Simulation summary

Calculations on a Cl atom (bonded to Si of the surface; Cl-surface Si 2.08 Å) of reacted Cl2 (split into 2 × Cl (on Si)) on Cl–Si(100)(2×1) with one Si–Cl bond per dimer atom (0.85 nm⁻² coverage) with r2SCAN ΔSCF on r2SCAN+rVV10 geometries (remark: not checked against measurements; other products may be lower) yield a Cl 2p3/2 binding energy minus that of Cl bonded to Cl in gaseous Cl2 of -3.51 eV, an initial-state component of the Cl 2p3/2 binding-energy shift with respect to Cl bonded to one other Cl in the free Cl2 molecule of -0.88 eV and a final-state part of ΔBE(Cl 2p3/2) vs. Cl bonded to Cl in Cl2(g) of -2.63 eV.
Calculations on a C atom (bonded to O and Mo, and to 3 Mo of the surface) of intact adsorbed Mo(CO)6 on half-monolayer (2×1) phase of O in triply coordinated sites on Mo(110) (0.89 nm⁻² coverage) with PBEsol ΔSCF on r2SCAN+rVV10 geometries (remark: not checked against measurements; at best metastable, as a reacted form is lower) yield a C 1s core-level shift (work function of the adsorbate-free surface added) with respect to C bound to O and Mo in gaseous molybdenum hexacarbonyl of -3.48 eV.